When I on C's site in 3C-SiC in F-43m (charge +3) is calculated with r²SCAN, the I displacement from the ideal lattice site is 0.00 Å.
When the point defect I_C in cubic diamond (C) (defect charge of +1) is calculated with r²SCAN, the I displacement from the ideal lattice site is 0.27 Å.